DFT results

* KZnNpS3 (space group No. 63): r2SCAN+rVV10 shifted to the HSE06 gap n_a(589 nm) 2.82, refractive index n_b at 589 nm 2.23, RI at 589 nm (along c) 2.48
* C15H18N4O3 (space group No. 4): r2SCAN+rVV10 shifted to the HSE06 gap refractive index at 589 nm in a direction 22° from the a axis 1.68, refractive index n_b at 589 nm 1.69, refractive index at 27° from [001] at a wavelength of 589 nm 1.88
* Cs2SiS3 (space group No. 12): r2SCAN+rVV10 shifted to the HSE06 gap refractive index n_b at 589 nm 1.90, refractive index at 589 nm in a direction 23° from the a axis 1.99, refractive index at 58° from [001] at a wavelength of 589 nm 2.00
* Pd(O2)F2 (space group No. 2): r2SCAN+rVV10 shifted to the HSE06 gap refractive index at 589 nm in a direction 25° from the a axis 2.06, principal refractive index at 589 nm (43° from b) 3.06, refractive index at 32° from [001] at a wavelength of 589 nm 4.80
* Cs2HgPu3O12 (space group No. 12): r2SCAN shifted to the HSE06 gap refractive index at 20° from [001] at a wavelength of 589 nm 2.30, principal refractive index at 589 nm (8° from b) 2.36, refractive index at 589 nm in a direction 53° from the a axis 2.41
* Cs3Cm(PO4)2 (space group No. 164): r2SCAN shifted to the HSE06 gap refractive index for 589 nm light polarised normal to the c axis 1.68, RI at 589 nm (along c) 1.66
* Rb3La2CeS6 (space group No. 12): r2SCAN+rVV10 shifted to the HSE06 gap n(589 nm, E ⊥ ab) 1.96, n_a(589 nm) 2.06, refractive index n_b at 589 nm 2.06
* TlAgPuCl6 (space group No. 163): r2SCAN+rVV10 shifted to the HSE06 gap refractive index for 589 nm light polarised normal to the c axis 1.88, RI at 589 nm (along c) 1.95
* HfGeS4 (space group No. 36): r2SCAN+rVV10 shifted to the HSE06 gap n_a(589 nm) 3.02, refractive index n_b at 589 nm 2.85, RI at 589 nm (along c) 3.20
* AgCrP2Se6 (space group C2): r2SCAN+rVV10 shifted to the HSE06 gap n(589 nm, E ⊥ ab) 2.86, n_a(589 nm) 3.72, refractive index n_b at 589 nm 3.78
* Sr3Ga2HfO8 (space group No. 164): r2SCAN shifted to the HSE06 gap refractive index for 589 nm light polarised normal to the c axis 1.86, RI at 589 nm (along c) 1.93
* IrPSe (space group P21/c): r2SCAN shifted to the HSE06 gap refractive index at 33° from [001] at a wavelength of 589 nm 4.09, refractive index n_b at 589 nm 4.12, refractive index at 589 nm in a direction 20° from the a axis 4.38